Crystal	Symmetry	Method	Remark	Result
Cu1 In4 Ni2	I4/mmm, #139	HSE06	-	E_f -0.1 eV/atom
C3 Ge1 Si4	P-43m, #215	HSE06	-	calculated bandgap 0.0 eV
Cd1 Mg1 O5 Zn3	Imm2, #44	LDA	-	average volume per atom 12 A^3/atom
Bi1 Br6 Cs1 Sr1	P312, #149	CAM-B3LYP	without LO-TO splitting	highest phonon wavenumber at q = 0 (without LO–TO splitting) 156 1/cm
SrLi2Al3	P6/mmm	HSE06	-	average volume per atom 20 A^3/atom
Cd2MgZn3O6	P1	r²SCAN+D3(BJ)	-	average volume per atom 13 A^3/atom
H3 Na2 Rb1	Immm, #71	r²SCAN	-	mean electronic dielectric constant ε∞ 2.761; direction-averaged n(0) 1.662
In4N3P	P3m1	r²SCAN-L	-	E_f 0.0 eV/atom